First-principles data

RPBE on rescaled r2SCAN geometries predicts that an O interstitial defect in V2N (divanadium nitride) in P-31m (under 1 bar of O2, if no compound forms) (remark: not checked against measurements; beyond the dilute limit, so only a formal value) has a log10 of the equilibrium concentration of dissolved O in atoms per host atom at 100 °C of 16.8, a log10 of the equilibrium concentration of dissolved O in atoms per host atom at 400 °C of 7.2 and a log10 of the equilibrium concentration of dissolved O in atoms per host atom at 800 °C of 2.8.

RPBE on rescaled r2SCAN geometries predicts that interstitial O in ZrC in Fm-3m (O takes a site of C and pushes that atom out, under 1 bar of O2, if no compound forms) (remark: not checked against measurements; beyond the dilute limit, so only a formal value) has a log10 of the equilibrium concentration of dissolved O in atoms per host atom at 100 °C of 6.3, a log10 of the equilibrium concentration of dissolved O in atoms per host atom at 400 °C of 2.0 and a log10 of the equilibrium concentration of dissolved O in atoms per host atom at 800 °C of 0.1.

r2SCAN gives interstitial O in WN in Pm-3m (O takes a site of N and pushes that atom out, under 1 bar each of H2O and H2, if no compound forms) (remark: not checked against measurements; the lowest interstitial has a host atom off its site, which may take a high barrier to reach; in the undisturbed crystal it would dissolve less, bind to vacancies much more strongly and perhaps move faster) a log10 of the equilibrium concentration of dissolved O in atoms per host atom at 100 °C of -3.9, a log10 of the equilibrium concentration of dissolved O in atoms per host atom at 400 °C of -3.0 and a log10 of the equilibrium concentration of dissolved O in atoms per host atom at 800 °C of -2.4.

RPBE on rescaled r2SCAN geometries gives interstitial O in Ta2C in P-3m1 (under 1 bar each of H2O and H2, if no compound forms) (remark: not checked against measurements) a log10 of the equilibrium concentration of dissolved O in atoms per host atom at 100 °C of -10.4, a log10 of the equilibrium concentration of dissolved O in atoms per host atom at 400 °C of -6.9 and a log10 of the equilibrium concentration of dissolved O in atoms per host atom at 800 °C of -5.1.